PBEsol+DMFT run on Li-Ti-Rh-Pb compound LiTiRhPb (F-43m) finished: largest screened d-shell local moment in the paramagnetic phase = 0.000 μ_B, maximum equal-time d-shell moment = 1.641 μ_B
PBEsol+DMFT run on ilmenite lithium niobate finished: largest screened d-shell local moment in the paramagnetic phase = 0.040 μ_B, maximum equal-time d-shell moment = 1.366 μ_B
PBEsol+DMFT run on LaFe2Ge (R-3m) finished: largest screened d-shell local moment in the paramagnetic phase = 1.352 μ_B, maximum equal-time d-shell moment = 2.120 μ_B, quasiparticle mass enhancement factor m*/mb = 3.376
PBEsol+DMFT run on Sc-Nb-Mn compound ScNbMn2 (P4/mmm) finished: largest screened d-shell local moment in the paramagnetic phase = 1.819 μ_B, maximum equal-time d-shell moment = 2.636 μ_B, quasiparticle mass enhancement factor m*/mb = 3.075
PBEsol+DMFT run on Nb-Al compound NbAl5 (P6322) finished: largest screened d-shell local moment in the paramagnetic phase = 0.227 μ_B, maximum equal-time d-shell moment = 1.766 μ_B, quasiparticle mass enhancement factor m*/mb = 1.092
PBEsol+DMFT run on MnAl5 (Amm2) finished: largest screened d-shell local moment in the paramagnetic phase = 0.319 μ_B, maximum equal-time d-shell moment = 2.009 μ_B, quasiparticle mass enhancement factor m*/mb = 1.321
PBEsol+DMFT run on Li2GeMoN4 (I-4) finished: largest screened d-shell local moment in the paramagnetic phase = 0.000 μ_B, maximum equal-time d-shell moment = 1.655 μ_B
PBEsol+DMFT run on full-Heusler SnNi2Sc finished: largest screened d-shell local moment in the paramagnetic phase = 0.075 μ_B, maximum equal-time d-shell moment = 0.965 μ_B, quasiparticle mass enhancement factor m*/mb = 1.269
PBEsol+DMFT run on rutile-type ruthenium dioxide, applied [100]–[001] shear of +2.25% finished: largest screened d-shell local moment in the paramagnetic phase = 0.680 μ_B, maximum equal-time d-shell moment = 1.672 μ_B, quasiparticle mass enhancement factor m*/mb = 1.715
PBEsol+DMFT run on Ta-Rh compound Ta5Rh (P4/mmm) finished: largest screened d-shell local moment in the paramagnetic phase = 0.036 μ_B, maximum equal-time d-shell moment = 1.256 μ_B, quasiparticle mass enhancement factor m*/mb = 1.013
PBEsol+DMFT run on tantalum titanium carbide TaTi2C (P63/mmc) finished: largest screened d-shell local moment in the paramagnetic phase = 0.087 μ_B, maximum equal-time d-shell moment = 1.546 μ_B, quasiparticle mass enhancement factor m*/mb = 1.072
PBEsol+DMFT run on AgNiO2 (silver nickelate) (C2/m) finished: largest screened d-shell local moment in the paramagnetic phase = 0.906 μ_B, maximum equal-time d-shell moment = 1.461 μ_B, quasiparticle mass enhancement factor m*/mb = 2.669
PBEsol+DMFT run on Hf-Ir-Pt-Ni compound HfIrPtNi (Pmmm) finished: largest screened d-shell local moment in the paramagnetic phase = 0.223 μ_B, maximum equal-time d-shell moment = 1.054 μ_B, quasiparticle mass enhancement factor m*/mb = 1.414
PBEsol+DMFT run on NbCo2B2 (I4/mmm) finished: largest screened d-shell local moment in the paramagnetic phase = 0.099 μ_B, maximum equal-time d-shell moment = 1.681 μ_B, quasiparticle mass enhancement factor m*/mb = 1.240
PBEsol+DMFT run on titanium gold nickel boride Ti2Au4Ni2B (I4/mmm) finished: largest screened d-shell local moment in the paramagnetic phase = 0.747 μ_B, maximum equal-time d-shell moment = 1.769 μ_B, quasiparticle mass enhancement factor m*/mb = 1.588
PBEsol+DMFT run on HfTiIr2Ag2Ga2 (P-4m2) finished: largest screened d-shell local moment in the paramagnetic phase = 0.144 μ_B, maximum equal-time d-shell moment = 1.560 μ_B, quasiparticle mass enhancement factor m*/mb = 1.058
PBEsol+DMFT run on Ta2VB4 (Immm) finished: largest screened d-shell local moment in the paramagnetic phase = 0.176 μ_B, maximum equal-time d-shell moment = 1.784 μ_B, quasiparticle mass enhancement factor m*/mb = 1.135
PBEsol+DMFT run on MnZnSi (I4/mmm) finished: largest screened d-shell local moment in the paramagnetic phase = 0.479 μ_B, maximum equal-time d-shell moment = 1.901 μ_B, quasiparticle mass enhancement factor m*/mb = 1.523
PBEsol+DMFT run on LaTiIr2Ga (I-4m2) finished: largest screened d-shell local moment in the paramagnetic phase = 0.131 μ_B, maximum equal-time d-shell moment = 1.565 μ_B, quasiparticle mass enhancement factor m*/mb = 1.052
PBEsol+DMFT run on Zr-Co compound Zr2Co (I4/mmm) finished: largest screened d-shell local moment in the paramagnetic phase = 0.679 μ_B, maximum equal-time d-shell moment = 1.540 μ_B, quasiparticle mass enhancement factor m*/mb = 1.729
PBEsol+DMFT run on W-Mn-Ru compound W2MnRu (Fm-3m) finished: largest screened d-shell local moment in the paramagnetic phase = 1.712 μ_B, maximum equal-time d-shell moment = 2.445 μ_B
PBEsol+DMFT run on Li-Hf-Pd-Al compound LiHfPdAl (F-43m) finished: largest screened d-shell local moment in the paramagnetic phase = 0.016 μ_B, maximum equal-time d-shell moment = 0.835 μ_B
PBEsol+DMFT run on nickel gold telluride NiAuTe (F-43m) finished: largest screened d-shell local moment in the paramagnetic phase = 0.111 μ_B, maximum equal-time d-shell moment = 0.974 μ_B, quasiparticle mass enhancement factor m*/mb = 1.368
PBEsol+DMFT run on Ni2GeO4 (nickel germanate) (Fd-3m), under 4 GPa pressure finished: largest screened d-shell local moment in the paramagnetic phase = 1.869 μ_B, maximum equal-time d-shell moment = 1.904 μ_B
PBEsol+DMFT run on TlVOBr3Cl (P1) finished: largest screened d-shell local moment in the paramagnetic phase = 0.081 μ_B, maximum equal-time d-shell moment = 1.584 μ_B
PBEsol+DMFT run on Zr2RuSi2 (Immm), +0.5% uniaxial strain along [001] finished: largest screened d-shell local moment in the paramagnetic phase = 0.101 μ_B, maximum equal-time d-shell moment = 1.473 μ_B, quasiparticle mass enhancement factor m*/mb = 1.046
PBEsol+DMFT run on Ti-Ir compound TiIr (Cmmm), -0.75% biaxial strain parallel to (001) finished: largest screened d-shell local moment in the paramagnetic phase = 0.091 μ_B, maximum equal-time d-shell moment = 1.568 μ_B, quasiparticle mass enhancement factor m*/mb = 1.113
PBEsol+DMFT run on gold cobalt telluride AuCoTe2 (P63/mmc) finished: largest screened d-shell local moment in the paramagnetic phase = 0.145 μ_B, maximum equal-time d-shell moment = 1.299 μ_B, quasiparticle mass enhancement factor m*/mb = 1.245
PBEsol+DMFT run on hafnium niobium tungsten phosphide HfNb2WP4 (Pmm2) finished: largest screened d-shell local moment in the paramagnetic phase = 0.115 μ_B, maximum equal-time d-shell moment = 1.716 μ_B, quasiparticle mass enhancement factor m*/mb = 1.048
PBEsol+DMFT run on Ta-W-Ru compound Ta2WRu2 (I4mm) finished: largest screened d-shell local moment in the paramagnetic phase = 0.199 μ_B, maximum equal-time d-shell moment = 1.535 μ_B, quasiparticle mass enhancement factor m*/mb = 1.105
PBEsol+DMFT run on Sc-Ru-Ga compound ScRuGa (Imma) finished: largest screened d-shell local moment in the paramagnetic phase = 0.140 μ_B, maximum equal-time d-shell moment = 1.492 μ_B, quasiparticle mass enhancement factor m*/mb = 1.139
PBEsol+DMFT run on Ti3S2Se4 (P-3m1) finished: largest screened d-shell local moment in the paramagnetic phase = 0.000 μ_B, maximum equal-time d-shell moment = 1.477 μ_B, quasiparticle mass enhancement factor m*/mb = 1.052